Simulation summary

compound, space group, system, method, remark, minimum stable charge state [e]
Aurivillius-phase SrBi2Ta2O9, "Cmc21, No. 36", F in an interstitial position (F_{i}), r²SCAN with HSE06 band edges, a lower state may be missing; a further charge may be stable, -1
ordered Hf0.5Zr0.5O2, "P-1, No. 2", "P substituting for O (PO), ordered alloy, Wyckoff position 2i with 1 Hf, 2 Zr and 1 O neighbors at an average distance of 2.20 Å", DD-RSH-CAM, the carriers may be the host's own; a charge may not be stable; this method missed its lab check, -3
Al7BN8, "Cm, No. 8", "Nb substituting for B (NbB), atomically ordered alloy", r²SCAN with HSE06 band edges, the carriers may be the host's own; a charge may not be stable, -1
zircon (ZrSiO4), -, P in an interstitial position (P_{i}), r²SCAN with HSE06 band edges, a lower state may be missing, -3
stibnite (Sb2S3), -, "B substituting for Sb (BSb), at the 4c position, 6 × S at ⟨d⟩ = 2.84 Å", r²SCAN+rVV10 with HSE06 band edges, a further charge may be stable; a lower state may be missing, -2
cubic Sc2O3, -, "Rh substituting for Sc (RhSc), site 8a, first coordination shell 6 × O, average site–O distance 2.12 Å", DFT-HSE06, a charge may not be stable; a further charge may be stable, -4
ordered AlSb0.75As0.25, "P-43m, No. 215", "C in an interstitial position (C_{i}), atomically ordered alloy", DD-RSH-CAM, a lower state may be missing; this method missed its lab check, -2
ordered Ga0.125Al0.875N, "Cm, No. 8", "Sr substituting for Ga (SrGa), atomically ordered alloy", DFT-HSE06, a lower state may be missing; a further charge may be stable; not checked against measurements, -1
orthorhombic PbZrO3, -, Mo substituting for Zr (MoZr), r²SCAN with HSE06 band edges, a charge may not be stable; a further charge may be stable, -4
YAG (Y3Al5O12), "Ia-3d, No. 230", "Cr substituting for Al (CrAl), site 16a, first coordination shell 6 × O, average site–O distance 1.92 Å", r²SCAN with HSE06 band edges, the carriers may be the host's own; a charge may not be stable; this method missed its lab check, -1
orthorhombic Sb2Se3, Pnma, "Sn on Se's site, on the 4c site with 3 Sb neighbours at a mean 2.87 Å", DFT-HSE06, a further charge may be stable; a charge may not be stable; a lower state may be missing, -2
cubic Dy2O3, -, B in an interstitial position (B_{i}), DFT-HSE06, a lower state may be missing; a charge may not be stable; a further charge may be stable; this method missed its lab check, -3